compound, space group, system, method, remark, energy of the highest saddle above the substitutional guest [eV]
Ta, Im3̄m, migration of the iron interstitial, optB86b-vdW on r2SCAN geometries, the same calculation in r2SCAN missed its lab check, 2.78